Calculated properties

When NaLiTaNbO$_{6}$ (R3, rhombohedral) is calculated with DFT-HSE06 (remark: doubtful: it includes the strain energy of another functional's geometry), the energy of mixing from NaLiNb2O6 and NaLiTa2O6 in the R3 structure is 2.260 meV/atom.